First-principles data

corundum (aluminum(III) oxide), Cu_i-Ga_Al associate, charge +3, spin 1, about C1 symmetry, nucleus: Cu with 6 O at 1.90 to 1.92 Å and 1 Al at 2.28 Å, part of the defect and with the most spin
functional: HSE06 hybrid DFT
remark: transition-metal guests' couplings missed their lab check; much of the isotropic part may be the PAW potential's error; the orbital term is left out, and may be large
⁶³Cu principal hyperfine coupling constant (smallest in magnitude): -285 MHz
middle-magnitude principal ⁶³Cu HFCC: -286 MHz
largest-magnitude principal value of the ⁶³Cu hyperfine tensor: -312 MHz
core-shell contribution to the ⁶³Cu isotropic HFCC: -146 MHz